Within rev-vdW-DF2 on r2SCAN+rVV10 geometries, GaSe monolayer, free-standing, with one top-side Se point vacancy and one Mg atom (remark: not checked against measurements; leaving the opening costs more) is found to have a trans-sheet penetration energy barrier measured from the deepest adsorption or binding site of 1.54 eV.
Within HSE06+rVV10 on r2SCAN+rVV10 geometries, GaS monolayer, free-standing, with one top-side S point vacancy and one Al atom (remark: not checked against measurements; a lower state that displaces an atom of the sheet isn't counted) is found to have a trans-sheet penetration energy barrier measured from the deepest adsorption or binding site of 2.20 eV.
GaSe monolayer, free-standing, with one top-side Se point vacancy and one Ti atom was studied in HSE06+rVV10 on r2SCAN+rVV10 geometries (remark: not checked against measurements; may not be converged; leaving the opening costs more; a lower state that displaces an atom of the sheet isn't counted), where its trans-sheet penetration energy barrier measured from the deepest adsorption or binding site equals 1.99 eV.
one V atom on free-standing monolayer 1H-NbS2 with two S vacancies, one in each face and as close as they can be was studied in RPBE on rev-vdW-DF2 geometries (remark: not checked against measurements; a lower state that displaces an atom of the sheet isn't counted; a site away from the opening is lower), where its trans-sheet penetration energy barrier measured from the deepest adsorption or binding site equals 2.20 eV.
Within HSE06+rVV10 on r2SCAN+rVV10 geometries, single Y atom on freestanding 1T-SnS2 monolayer with two S vacancies at nearest sites on opposite faces (remark: not checked against measurements) is found to have a trans-sheet penetration energy barrier measured from the deepest adsorption or binding site of 2.57 eV.
Within rev-vdW-DF2 on r2SCAN+rVV10 geometries, single Hf atom on freestanding 1T-SnS2 monolayer with one S vacancy in the top S layer (remark: not checked against measurements; may not be converged; the highest hop lies on one face, not in the crossing; a lower state that displaces an atom of the sheet isn't counted) is found to have a trans-sheet penetration energy barrier measured from the deepest adsorption or binding site of 3.14 eV.
Ga adatom on free-standing graphene with a divacancy was studied in HSE06+rVV10 on r2SCAN+rVV10 geometries (remark: not checked against measurements; leaving the opening costs more), where its trans-sheet penetration energy barrier measured from the deepest adsorption or binding site equals 3.00 eV.
single Nb atom on suspended single-layer 1H-TaS2 with one V_S in the top face was studied in r2SCAN+rVV10 on rev-vdW-DF2 geometries (remark: not checked against measurements; noisy, as this method makes the sheet falsely magnetic), where its trans-sheet penetration energy barrier measured from the deepest adsorption or binding site equals 2.50 eV.
one Mn atom on free-standing pristine monolayer GaS was studied in r2SCAN+rVV10 (remark: not checked against measurements; assumes that the spin changes freely), where its trans-sheet penetration energy barrier measured from the deepest adsorption or binding site equals 1.42 eV.
Within RPBE on r2SCAN+rVV10 geometries, one Y atom on free-standing pristine monolayer 1T-PtS2 (remark: not checked against measurements) is found to have a trans-sheet penetration energy barrier measured from the deepest adsorption or binding site of 2.66 eV.
Within RPBE on rev-vdW-DF2 geometries, individual Zn atom on a free-standing 1H-TaS2 membrane with a single-atom Ta vacancy (remark: not checked against measurements; leaving the opening costs more) is found to have a trans-sheet penetration energy barrier measured from the deepest adsorption or binding site of 1.02 eV.
one Al atom on free-standing pristine monolayer 1H-WSe2, at 6% biaxial tension was studied in RPBE on r2SCAN+rVV10 geometries (remark: not checked against measurements), where its trans-sheet penetration energy barrier measured from the deepest adsorption or binding site equals 1.73 eV.
single Ir atom on freestanding pristine monolayer GaS was studied in r2SCAN+rVV10 (remark: not checked against measurements), where its trans-sheet penetration energy barrier measured from the deepest adsorption or binding site equals 2.73 eV.